Simulation summary

tetragonal Ir2 Ni1 O6(100) in P4<sub>2</sub>/mnm, 6.6 Å thick film / r2SCAN / magnetization M 0.25 μB/atom
Mg5Zn4 in I4/mmm, In substituting for Zn, 1 in 12 / HSE06 / N(E) within ~0.4 eV of E<sub>F</sub> 0.305 states/eV per atom
triclinic C2 N5 Ti4 V3 in P-1, neutral Ti monovacancy (v<sub>Ti</sub>) (site 1 of 2), 28-atom host supercell / r2SCAN / mean radial shift ⟨Δr⟩ of the defect's first neighbours (negative if inward) 0.052 Å / largest atomic shift in the host crystal 0.159 Å
tetragonal Ag1 Ga2 Se4 in I-4, Zn-on-Ga substitution (Zn<sub>Ga</sub>) (site 2 of 2), substitution level 1/10 / LDA (remark: doubtful: it includes the strain energy of another functional's geometry) / ΔE<sub>sub</sub> 0.84 eV
monoclinic Al1 Cu5 Ni2 Pt2 in C2 / r2SCAN / smallest interatomic separation 2.466 Å
rhombohedral F2 Tl1 V1(11-20) in R-3m, 6.5 Å thick film / PBEsol / magnetization M 0.74 μB/atom
zircon lutetium orthovanadate, H-on-O substitution (H<sub>O</sub>), substitution level 1/24 / HSE06 / a 7.036 Å / c 6.225 Å / average distance from the dopant site to its nearest neighbor 1.723 Å / ΔV<sub>atom</sub>/V<sub>atom</sub> 0.231 %
monoclinic La1 O6 Y3 in Cm / HSE06 / Hill-averaged shear modulus G<sub>H</sub> 39.97 GPa / Young's modulus (Voigt–Reuss–Hill average) 107.7 GPa / ΔH<sub>mix</sub> relative to La<sub>2</sub>O<sub>3</sub> (P-3m1) and Y<sub>2</sub>O<sub>3</sub> (P-3m1) 18.86 meV atom⁻¹ / Hill-averaged Poisson ratio 0.347 / longitudinal wave velocity of the polycrystalline aggregate 5.405 km/s / polycrystalline shear wave velocity 2.613 km/s
monoclinic Pd2 S4 U1 in C2/c / PBEsol+SOC (remark: doubtful: the moment doesn't fit the electron count, so bands are partly filled on this k-mesh) / highest spin magnetic moment among all atomic sites 1.482 Bohr magnetons / maximum absolute local orbital moment 2.346 Bohr magnetons
orthorhombic Ca2 O4 Pt1(100) in Pbam, 11.4 Å thick film / SCAN+rVV10 (remark: doubtful: it includes the strain energy of another functional's geometry) / surface formation energy 2.21 J/m^2
MnCoPd2Ni8 in P-1 / SevenNet-l3i5 (machine-learned potential) / bulk modulus 168 GPa
trigonal At1 O6 Rh1 Sr1 in P312, neutral H interstitial (H<sub>i</sub>), 27-atom host supercell / BEEF-vdW / net spin magnetisation per cell 1 Bohr magnetons / highest spin magnetic moment among all atomic sites 0.319 Bohr magnetons